SrEu2Al2Ge4 (C2/m)
functional: r²SCAN
E_f: -0.6 eV/atom

Nd5Ga3 (I4/mcm)
functional: r²SCAN
E_f: -0.5 eV/atom

Hf3VRh2 (P4/mmm)
functional: r²SCAN
E_f: -0.6 eV/atom

Tl4I3F (Immm)
functional: r2SCAN+rVV10
E_f: -1.0 eV/atom

Rb3MnO3 (P21/c)
functional: r2SCAN+U
E_f: -1.7 eV/atom

SrErIO6 (P-31c)
functional: r²SCAN
E_f: -2.1 eV/atom

Li3Fe(BO3)2 (P-1)
functional: r2SCAN+U
E_f: -2.4 eV/atom

FrTbO2 (P63/mmc)
functional: r²SCAN
E_f: -2.8 eV/atom

Mg3Zr13 (Amm2)
functional: r²SCAN
E_f: 0.0 eV/atom

Y2Pd6Sb3 (P-62m)
functional: r²SCAN
E_f: -0.7 eV/atom

LuPtAs (P63/mmc)
functional: r²SCAN
E_f: -1.3 eV/atom

LiAgPtF6 (P-31c)
functional: r²SCAN
E_f: -1.9 eV/atom

Sc8NSe3S3 (R-3m)
functional: r²SCAN
E_f: -1.8 eV/atom

CuAs2F8 (C2/m)
functional: r2SCAN+U+rVV10
E_f: -2.0 eV/atom

RbBa2ReN4 (P21)
functional: r²SCAN
E_f: -0.9 eV/atom

La2Ir4PdGe3 (P-4m2)
functional: r²SCAN
E_f: -0.8 eV/atom

BaEuPBr (R3m)
functional: r2SCAN+rVV10
E_f: -1.8 eV/atom

MnNiPd2 (P4/mmm)
functional: r²SCAN
E_f: -0.3 eV/atom

V2FePt9 (P4/mmm)
functional: r²SCAN
E_f: -0.5 eV/atom

WFe2 (P63/mmc)
functional: r²SCAN
E_f: 0.1 eV/atom

Na3YPu2Te6 (C2/m)
functional: r2SCAN+rVV10
E_f: -1.4 eV/atom

AgBi(CO3)2 (C2/c)
functional: r²SCAN
E_f: -1.2 eV/atom

Ni14AlSi (P4/mmm)
functional: r²SCAN
E_f: -0.2 eV/atom

Rb2ScUSe4 (P2/m)
functional: r2SCAN+rVV10
E_f: -1.7 eV/atom

BaNiPuO6 (C2/c)
functional: r2SCAN+U
E_f: -2.1 eV/atom

Y8AgGe3Te4 (R-3m)
functional: r2SCAN+rVV10
E_f: -1.3 eV/atom

BaS3 (barium trisulfide) (Aea2)
functional: r2SCAN+rVV10
E_f: -1.3 eV/atom

LiMgPtSb (F-43m)
functional: r²SCAN
E_f: -0.7 eV/atom

NaAgCl5 (C2/c)
functional: r2SCAN+rVV10
E_f: -0.8 eV/atom

Na3VSiO4(BO3) (P21/m)
functional: r2SCAN+U
E_f: -2.5 eV/atom

Rb3Bi2USe6 (C2/m)
functional: r2SCAN+rVV10
E_f: -1.2 eV/atom

CaPtCuAl5 (Imm2)
functional: r²SCAN
E_f: -0.6 eV/atom